Formula & Symmetry & Case & measured & Theory & Remark & Result \\
\hline
ordered Bi2S0.5Te2.5 & P1, #1 & As_Te (site 5 of 5), 1 out of 15 & - & HSE06+D3(BJ) & doubtful: it includes the strain energy of another functional's geometry & substitutional energy 1.14 eV \\
ordered Ga0.25Al0.75As & R3m, #160 & Pb_Al (site 4 of 6), 1 out of 18 & undoped Ga0.25Al0.75As (alloy, F-43m): band gap 2.0 eV (300 K, indirect, Schottky barrier photoresponse) & MN15 & doubtful & computed widest gap in the density of states around EF 1.447 eV; computed occupied-unoccupied gap 1.447 eV; net spin magnetic moment per cell 1 μB \\